crystal & space group & system & functional & remark & result \\
\hline
Sr-Ca-Zn compound SrCa$_{2}$Zn$_{3}$ & P4/mmm, no. 123 & (1 1 0) facet, 7.8 Å film & BLYP & - & workfunction 1.4 eV \\
barium strontium niobium oxide Ba$_{3}$SrNb$_{2}$O$_{9}$ & P$\bar{3}$m1, no. 164 & As$_\text{O}$ (6-fold site), 1 in 18 & optB88-vdW & doubtful & total spin moment per cell 0.127 Bohr magnetons; maximum local spin moment 0.041 Bohr magnetons \\